Simulation summary

Crystal, Space group, System, Method, Remark, Result
MoReS4, -, "two-dimensional crystal, +0.8% uniaxial strain in its plane, at right angles to a shortest lattice vector", DFT-PBEsol, -, "D(E) averaged from about 0.2 eV below to about 0.2 eV above EF 0.489 states/eV per atom; strain-induced change in total energy 0.392 meV atom⁻¹; in-plane uniaxial stress (+ tensile, − compressive) 0.703 N/m"
VTiBa2S6, P-3m1, +0.75% biaxial strain in the (0001) plane, DFT-PBEsol, -, "strain-induced change in total energy 0.695 meV atom⁻¹; average in-plane normal stress (+ tensile, − compressive) 0.865 GPa"
SbTe4, P4/mcc, -2.25% biaxial strain in the (001) plane, PET-OMat-S (machine-learned potential), -, cell volume per atom 33 A^3/atom
Sn2AuNi, P-3m1, -, DFT-r2SCAN, -, formation energy from the elements -0.2 eV/atom
TiTaVSi6, P2, -, SCAN, -, D(E) averaged from about 0.2 eV below to about 0.2 eV above EF 0.274 states/eV per atom
MoReO6, P4mm, -, SevenNet-0 (machine-learned potential), without LO-TO splitting, maximum zone-center phonon frequency (no LO-TO splitting) 935 1/cm
Ge2BiSb3Te8, Cm, -, rev-vdW-DF2, -, "cell parameter a 27.63 Å; b-axis length 4.300 Å; lattice constant c 7.455 Å; calculated density 6.552 g cm⁻³; average nearest-neighbor distance ⟨dNN⟩ 2.998 Å; ∠(a, c) of the conventional cell 95.20 deg"
GaGe, P6_3/mmc, on the lattice of SnGe, DFT-PBE, -, average nearest-neighbor distance ⟨dNN⟩ 2.930 Å; average Ga-site bond length (6 nearest neighbors) 2.930 Å